According to r2SCAN+U, Cs$_2$Ni(O$_2$)$_2$ [Immm] has a ρ of 3.93 g/cm³.
According to r2SCAN, NaInSn3Ge2 [P21212] has a ρ of 5.12 g/cm³, an energy relative to competing phases of 64 meV/atom and a cohesive energy E$_c$ of 3.06 eV per atom.
According to r2SCAN, Cs2Au5In8 [P-3m1] has an E$_f$ of -0.30 eV per atom.
According to r2SCAN, a (100) slab of SiP [C2/m] has a surface energy γ of 0.70 J/m².
According to r2SCAN+rVV10, a (110) slab of Pb$_5$Bi$_2$Te$_8$ [C2/m] has a surface energy γ of 0.37 J/m².
According to r2SCAN+DMFT at 600 K with U = 3.9 eV and no U on the anions, Ta$_2$V$_4$O$_9$ [P-3c1] (u: 3.9, double counting: following, bands: r2scan, kelvin: 600, wavelength: 633) has an energy gap of the paramagnetic phase in the DMFT optical-response calculation of 1.3 eV, a R(633 nm) from DMFT of 22 %, an α(633 nm) from DMFT of 10.4 per μm, an optical absorption edge of the insulator at α = 5 μm⁻¹ from dynamical mean-field theory of 1.6 eV and a DMFT-calculated solar absorptivity of the insulator at a film thickness of 200 nm of 57 %.
At the r2SCAN+rVV10 level, Dy6H8S5 [R-3m] shows a volume of 13.7 Å³ per atom.
At the r2SCAN level, Ge2N2Te [Cmc21] shows a total magnetic moment per atom of 0.00 μB/atom.
At the PBEsol level, Ca$_{10}$Sc$_2$N$_7$ [P-3m1] shows an E$_f$ of -1.04 eV per atom.
At the r2SCAN level, Ti$_7$MnFe$_{16}$Si$_8$ [Fm-3m] shows a total magnetic moment per atom of 0.09 μB/atom.
At the r2SCAN+rVV10 level, HgZnSnTe$_4$ [P-42$_1$m] shows a volume of 33.3 Å³ per atom.
At the HSE06+D3 level, Ag2CdSiTe4 [Pc] shows a theoretical band-gap energy of 1.70 eV.